compound  space group  method  largest longitudinal e [C/m²]  largest longitudinal d [pC/N]  largest shear d [pC/N]  size of hydrostatic d [pC/N]  largest longitudinal g [mV m/N]  largest thickness coupling k2 [%]
Mo2V4O13  #1  r²SCAN+U and HSE06  0.83  8.3  11.3  3.7  77.7  5.0
CaZnSiO4·H2O  #9  r2SCAN  0.47  3.8  5.5  2.3  54.6  2.3
Mg4P6ON12  #217  r2SCAN  0.23  1.2  2.0  0.0  17.3  0.3
AsP2O7  #1  r2SCAN  1.25  10.6  20.9  9.6  124  11.2
CdHg2S3  #9  r²SCAN+rVV10 and r²SCAN  0.70  16.4  28.4  0.1  95.4  3.4
GaCuTeS  #9  r2SCAN  0.19  1.7  2.3  1.2  16.0  0.3
Zn2SnSiAs4  I-4  r2SCAN  0.09  0.9  2.3  0.0  6.8  0.0
Bi3InSe6  R3m  r²SCAN+rVV10 and r²SCAN  1.80  48.2  93.1  5.1  77.0  8.2
MFM-300(V) (C16H8O10V2)  -  r²SCAN+rVV10 and HSE06  0.00  0.0  1.8  0.0  0.0  0.0
CrLuO4  #98  r²SCAN+U and HSE06  0.00  0.0  2.3  0.0  0.0  0.0
AlCdCuS3  #8  r2SCAN  0.39  5.0  7.7  0.6  63.8  1.5
BeZnTe2  #31  r²SCAN+rVV10 and r²SCAN  0.14  1.8  3.4  0.2  21.5  0.2
NiBaF4  #36  r²SCAN+U and HSE06  0.58  9.1  27.8  5.4  105  4.6
Bi4Ni4Zr2Hf  #121  r2SCAN  0.15  1.4  2.6  0.0  6.4  0.1
SnCd2SiAs4  #82  r²SCAN+rVV10 and r²SCAN  0.09  1.1  3.5  0.0  8.2  0.0
CuLa2SbS5  #46  r2SCAN  1.68  21.4  27.0  15.3  76.6  10.9